First-principles data

Within scalar-relativistic MP2, an isolated pair of neutral Y and Tc atoms (lowest electronic state found, head-on collision, by centre-of-mass energy) (remark: not checked against measurements; less sure, as one determinant describes the pair poorly) is found to have a minimum interatomic separation R_min in a collision at 1000 eV of 0.661 Å.

Within rev-vdW-DF2, O on an outer site of N in free-standing monolayer MoSi2N4 (remark: depends on the cell's size; not checked against measurements) is found to have a formation energy when neutral (from O2 gas and N2 gas) of 0.10 eV.

A defect pair of nitrogen at the carbon position and the nitrogen interstitial (N_C–N_i) in 4H-SiC (No. 186) (4H polytype, charge +1, spin 1/2, on the quasi-cubic site of C, about Cs symmetry, nucleus: N with 1 C at 1.38 Å and 2 Si at 1.67 to 1.72 Å, part of the defect, 1.38 Å from the atom with the most spin) was studied in r2SCAN on HSE06 geometries, where its ¹⁴N NQCC equals -3.37 MHz and its atomic spin population (Voronoi partitioning) equals 0.069 electrons.

Within HSE06 on r2SCAN geometries, an O atom (bonded to 1 In, 1 Ga and 1 Zn; 3.25 Å from the defect) at interstitial H (charge -1; as a hydroxyl; nearest metals Ga at 2.6 Å, In at 2.7 Å, In at 2.7 Å, In at 2.9 Å and Zn at 3.0 Å) in amorphous InGaZnO4 of low density (5.24 g/cm³) (remark: such values missed their lab check; a learned potential made the glass; metals trap two of the electrons, and in HSE06 such forms are almost never as stable as charge +1; includes a lasting rearrangement of the glass) is found to have a nuclear quadrupole coupling constant C_Q of ¹⁷O of 5.28 MHz.

the gas-phase dissociative electron attachment e⁻ + P(O)H → PO + H⁻ was studied in ωB97M-V//ωB97X-D3(BJ) (remark: not checked against measurements), where its thermodynamic threshold (T = 0 K) equals 2.05 eV.

The band of the antisymmetric Si-O stretch of O bonded to C and Si (mixed with the skeletal bend at Si bonded to C and three O; one mode per cell) at the reacting site after the step O-H* + SiPh(OMe)3 → O-SiPh(OMe)2* + MeOH on α-cristobalite SiO2(101) with 4.9 single silanols per nm² (1.6 nm² cell) was studied in PBEsol (remark: the product may have lower forms), where its mean bond length ⟨r⟩ of the stretching bonds equals 1.651 Å.

Within transition-state theory on optB88-vdW//r2SCAN+rVV10, the reaction N-H* + MoO2Br2 → N-MoO2Br* + HBr at a full inhibitor layer of acetic acid (bound by AcOH + NH2* → C2H3O2* + NH3; 4.3 per nm²), less one molecule per cell, on a-Si3N4 with 4.3 NH2/nm² and 4.3 NH/nm² (cell footprint 1.16 nm², gas pressure set to 10 Pa) (remark: not checked against measurements; its edge-sharing tetrahedra may be unusually reactive; one patch of a glass that a learned potential made; the slab has a lower form; with estimated vibrations) is found to have a log10 of the site-normalized net reaction rate in s⁻¹ at 250 °C, with competing channels neglected of -0.2, a log10 of the site-normalized net reaction rate in s⁻¹ at 400 °C, with competing channels neglected of -0.4 and a log10 of the site-normalized net reaction rate in s⁻¹ at 550 °C, with competing channels neglected of -0.4.

The 12 non-hydroxyl O atoms (those within 4 Å of the defect) at interstitial H (charge +1; as a hydroxyl; nearest metals Zn at 2.2 Å, Ga at 2.4 Å, In at 2.5 Å, In at 2.8 Å and In at 2.9 Å) in amorphous 5:1:3 indium-gallium-zinc oxide was studied in r2SCAN (remark: not checked against measurements; a learned potential made the glass; without the cell's charged background, about 0.2 eV higher per unit of positive charge), where its average defect-induced change in the initial-state O 1s binding energy of the same atoms equals 0.05 eV.